First-principles data

We ran r2SCAN+SOC on ordered Ga0.25In0.75As (P2/m) (P = 3 GPa) and found that its DOS within ~0.2 eV of EF is 0.343 states/eV per atom.
We ran r2SCAN+rVV10 on Au2Cu (C2/m) and found that its DOS within ~0.4 eV of EF is 0.281 states/eV per atom.